Computed values

rhombohedral O8SbTi3Zn2 in R-3m, #166; GGA-PBEsol; electronic DOS in a window of about ±0.4 eV centered on the Fermi energy: 0.352 states/eV per atom; GH: 63.25 GPa; aggregate Young's modulus Y (VRH): 166.1 GPa; C11: 219.0 GPa; C12: 105.9 GPa; C13: 98.20 GPa
orthorhombic Hf2Ir6Sc3Ta in Cmmm, #65; BEEF-vdW; electronic DOS in a window of about ±0.4 eV centered on the Fermi energy: 0.697 states/eV per atom
La4Sn3 in R-3; HISS; electronic DOS in a window of about ±0.4 eV centered on the Fermi energy: 0.377 states/eV per atom
Ba2CuFeO3S in P4/nmm; DFT-LDA; electronic DOS in a window of about ±0.4 eV centered on the Fermi energy: 0.408 states/eV per atom; spin polarization near the Fermi level: -62.42 %; highest spin moment of any atom: 3.476 μB
orthorhombic Nb6PbS16 in Amm2, #38; HSE; electronic DOS in a window of about ±0.4 eV centered on the Fermi energy: 0.169 states/eV per atom
monoclinic Al2Ga3InMn6 in Cm, #8; DFT-LDA; electronic DOS in a window of about ±0.4 eV centered on the Fermi energy: 0.607 states/eV per atom; spin polarization near the Fermi level: -32.44 %; highest spin moment of any atom: 2.331 μB
tetragonal CoNi9Pt2 in P4/mmm, #123, +0.8% uniaxial strain along [100]; GGA-PBEsol; electronic DOS in a window of about ±0.4 eV centered on the Fermi energy: 1.450 states/eV per atom; spin polarization near the Fermi level: -56.79 %; highest spin moment of any atom: 1.793 μB; strain energy per atom: 0.361 meV atom⁻¹; applied uniaxial stress (σ > 0 for tension): 1.381 GPa
Ga4Al4AsPSb6 in Cm; TPSS; electronic DOS in a window of about ±0.4 eV centered on the Fermi energy: 0.053 states/eV per atom